DFT results

At the LAK with a full core hole on r²SCAN geometries level, an O atom (neighbours Ga at 1.83 Å (which has 4 O), Ga at 1.85 Å (4 O), Zn at 1.94 Å (4 O)) in a-InGaZnO₄ at a low density of 5.24 g/cm³ (defect-free, quenched sample 6, 1 eV broadening, energy scale calibrated to ZnO's measured peak) (remark: not checked against measurements; a learned potential made the glass) shows a height of the only peak in the O K-edge absorption cross-section of 1.27 Mb.

At the r²SCAN with half a core hole level, an O atom (neighbours Ga at 1.85 Å (which has 4 O), Ga at 1.91 Å (4 O), Zn at 2.07 Å (4 O), Zn at 2.36 Å (5 O)) in amorphous Ga-Zn-O with Ga:Zn = 2:1 (defect-free, quenched sample 3, 1 eV broadening, energy scale calibrated to ZnO's measured peak) (remark: not checked against measurements; a learned potential made the glass) shows an O K-edge absorption cross section at the 1st of 2 peaks of 1.41 Mb and an absolute height of the 2nd of 2 peaks in the oxygen K-edge absorption spectrum of 0.57 Mb.

According to r²SCAN with half a core hole, an O atom (neighbours Zn at 1.92 Å (which has 3 O), Zn at 1.96 Å (4 O), Zn at 2.03 Å (4 O), Zn at 2.06 Å (5 O); 2.75 Å from the defect) at an O vacancy (charge +2; the missing O was bonded to 1 In and 3 Zn; nearest metals In at 2.3 Å, Zn at 2.4 Å, Zn at 2.5 Å, Zn at 2.7 Å and Zn at 3.3 Å) in amorphous In-Zn-O with In:Zn = 1:2 (1 eV broadening, energy scale calibrated to ZnO's measured peak) (remark: not checked against measurements; a learned potential made the glass) has an O K-edge absorption cross section at the 1st of 3 peaks of 1.07 Mb, an absolute height of the 2nd of 3 peaks in the oxygen K-edge absorption spectrum of 1.07 Mb and a σ_abs at the 3rd of 3 O K-edge peaks of 0.73 Mb.